DFT results

V(110)/wz-Al0.75Sc0.25N(0001)/V(110) heterostructure under short-circuit conditions, thickness 8 cation planes, ordered alloy, minority cation in zigzag chains, electrode bcc V strained to match the film, single polar domain
functional: PBEsol with a finer k-mesh on r2SCAN+rVV10 geometries
remark: the same calculation in r2SCAN+rVV10 missed its lab check; the electrode is strained by up to 5.3%; an interface reacted; includes any change in the interface's bonding
change in the electron barrier on polarization switching (pointing away from the electrode minus toward it): -0.51 eV

a shorted capacitor of polar (Pca21) Hf0.5Zr0.5O2 (111) between Ir(111) electrodes, 6 cation planes thick, ordered alloy, fcc Ir strained to fit the film, abrupt single-domain model, polarization counted from cubic fluorite, with 1/2 O removed and 1/2 F added for each outermost cation at its top interface, at the bottom electrode
functional: r2SCAN+rVV10
remark: this method missed its lab check; includes any change in the interface's bonding
change in the electron barrier on polarization switching (pointing away from the electrode minus toward it): -0.18 eV
effective screening length: -0.022 Å

Pca2_1 Hf0.5Zr0.5O2(001) ferroelectric capacitor with Si-terminated CoSi2(001) electrodes under short-circuit boundary conditions, 8 cation planes thick, ordered alloy, fluorite-type CoSi2 strained to fit the film, abrupt single-domain model, polarization counted from cubic fluorite, with 1/2 O removed for each outermost cation at its top interface, at the bottom electrode
functional: TASK on r2SCAN+rVV10 geometries
remark: the same calculation in r2SCAN+rVV10 missed its lab check; the electrode is strained by up to 5.1%; includes any change in the interface's bonding
change in the electron barrier on polarization switching (pointing away from the electrode minus toward it): -0.14 eV

zero-bias junction of FE Hf0.5Zr0.5O2(001) (Pca2_1) with Ti-terminated TiN(111) on both sides, 8 cation planes thick, ordered alloy, rock-salt TiN strained to fit the film, single domain, polarization counted from cubic fluorite, with Al in place of all the outermost cations and 1/2 O removed for each outermost cation at its top interface, at the bottom electrode
functional: r2SCAN+rVV10
remark: this method missed its lab check; an interface reacted; includes any change in the interface's bonding
change in the electron barrier on polarization switching (pointing away from the electrode minus toward it): 0.51 eV
effective screening length: 0.051 Å

a shorted capacitor of polar (Pca21) HfO2 (001) between Pd(111) electrodes, 8 cation planes thick, fcc Pd strained to fit the film, abrupt single-domain model, polarization counted from cubic fluorite
functional: spin-polarized r2SCAN+rVV10 on geometries relaxed without spin
remark: the same calculation in r2SCAN+rVV10 missed its lab check; the electrode is strained by up to 5.3%; an electrode reconstructed; includes any change in the interface's bonding
change in the electron barrier on polarization switching (pointing away from the electrode minus toward it): -0.81 eV

(001)-oriented polar orthorhombic Hf0.5Zr0.5O2 film (space group Pca2_1) between two short-circuited RuAl(110) electrodes, 8 cation planes thick, ordered alloy, CsCl-type RuAl strained to fit the film, abrupt single-domain model, polarization counted from cubic fluorite, with 1/2 H added for each outermost cation at its top interface, at the bottom electrode
functional: r2SCAN+rVV10
remark: this method missed its lab check; includes any change in the interface's bonding
change in the electron barrier on polarization switching (pointing away from the electrode minus toward it): -0.06 eV
effective screening length: -0.004 Å

ferroelectric o-phase (Pca21) Hf0.5Zr0.5O2 (111) layer between two grounded Ru (0001) contacts, 6 cation planes thick, ordered alloy, hcp Ru strained to fit the film, abrupt single-domain model, polarization counted from cubic fluorite, with W in place of the metal of the electrode's first plane at its top interface, at the top electrode
functional: RPBE on r2SCAN+rVV10 geometries
remark: the same calculation in r2SCAN+rVV10 missed its lab check; includes any change in the interface's bonding
change in the electron barrier on polarization switching (pointing away from the electrode minus toward it): 0.27 eV

a shorted capacitor of wurtzite Al0.67Sc0.33N (0001) between Ti-ended TiN(111) electrodes, 8 cation planes thick, ordered alloy with zigzag chains of the rarer cation, rock-salt TiN strained to fit the film, single domain, with Ga in place of all the outermost cations at its top interface, at the top electrode
functional: PBEsol on r2SCAN+rVV10 geometries
remark: the same calculation in r2SCAN+rVV10 missed its lab check; the electrode is strained by up to 5.6%; an interface reacted; carriers spilled into the film in r2SCAN+rVV10, so barriers and fields reflect a pinned band edge, not the interface; includes any change in the interface's bonding
change in the electron barrier on polarization switching (pointing away from the electrode minus toward it): -1.17 eV

short-circuited Pt(111)/Hf0.5Zr0.5O2(111)/Pt(111) capacitor with the film in the ferroelectric Pca2_1 phase, 6 cation planes thick, ordered alloy, fcc Pt strained to fit the film, abrupt single-domain model, polarization counted from cubic fluorite, with 1 O added for each outermost cation at its top interface, at the top electrode
functional: RPBE on r2SCAN+rVV10 geometries
remark: the same calculation in r2SCAN+rVV10 missed its lab check; an electrode reconstructed; includes any change in the interface's bonding
change in the electron barrier on polarization switching (pointing away from the electrode minus toward it): -0.28 eV

Pd(001)/wz-Al0.67Sc0.33N(0001)/Pd(001) heterostructure under short-circuit conditions, sharp-interface monodomain model, 8 cation planes, ordered supercell with zigzag minority-cation chains, Pd (fcc, Fm-3m) strained to the film's in-plane cell
functional: r2SCAN+rVV10
remark: this method missed its lab check; the electrode is strained by up to 6.7%; an electrode reconstructed; includes any change in the interface's bonding
change in the electron barrier on polarization switching (pointing away from the electrode minus toward it): 0.55 eV
effective screening length: 0.024 Å

ferroelectric o-phase (Pca21) HfO2 (001) layer between two grounded Ru (0001) contacts, 8 cation layers, hexagonal close-packed Ru strained into lattice match with the film, sharp-interface monodomain model, P relative to Fm-3m fluorite
functional: PBEsol with a finer k-mesh on r2SCAN+rVV10 geometries
remark: the same calculation in r2SCAN+rVV10 missed its lab check; the electrode is strained by up to 6.4%; includes any change in the interface's bonding
change in the electron barrier on polarization switching (pointing away from the electrode minus toward it): -0.47 eV

ferroelectric o-phase (Pca21) Hf0.5Zr0.5O2 (001) layer between two grounded W (110) contacts, 8 cation planes thick, ordered alloy, bcc W strained to fit the film, abrupt single-domain model, polarization counted from cubic fluorite, with Al in place of all the outermost cations and 1/2 O removed for each outermost cation at its top interface, at the bottom electrode
functional: RPBE on r2SCAN+rVV10 geometries
remark: the same calculation in r2SCAN+rVV10 missed its lab check; includes any change in the interface's bonding
change in the electron barrier on polarization switching (pointing away from the electrode minus toward it): -0.50 eV

a shorted capacitor of polar (Pca21) Hf0.5Zr0.5O2 (111) between Rh(111) electrodes, 6 cation planes thick, ordered alloy, fcc Rh strained to fit the film, abrupt single-domain model, polarization counted from cubic fluorite, with 1 O removed for each outermost cation at its top interface, at the bottom electrode
functional: LDA on r2SCAN+rVV10 geometries
remark: the same calculation in r2SCAN+rVV10 missed its lab check; includes any change in the interface's bonding
change in the electron barrier on polarization switching (pointing away from the electrode minus toward it): -0.17 eV

Pt(111)/wz-AlN(0001)/Pt(111) heterostructure under short-circuit conditions, 8 cation planes thick, fcc Pt strained to fit the film, abrupt single-domain model, with 1 N removed and 1 O added for each outermost cation at its top interface, at the top electrode
functional: r2SCAN+rVV10
remark: this method missed its lab check; an electrode reconstructed; includes any change in the interface's bonding
change in the electron barrier on polarization switching (pointing away from the electrode minus toward it): 2.05 eV
effective screening length: 0.070 Å

Mo(110)/wz-Al0.67Sc0.33N(0001)/Mo(110) heterostructure under short-circuit conditions, 8 cation planes thick, ordered alloy with zigzag chains of the rarer cation, bcc Mo strained to fit the film, single domain, with 1/3 O added for each outermost cation at its top interface, at the top electrode
functional: PBEsol with a finer k-mesh on r2SCAN+rVV10 geometries
remark: the same calculation in r2SCAN+rVV10 missed its lab check; an interface reacted; includes any change in the interface's bonding
change in the electron barrier on polarization switching (pointing away from the electrode minus toward it): 0.13 eV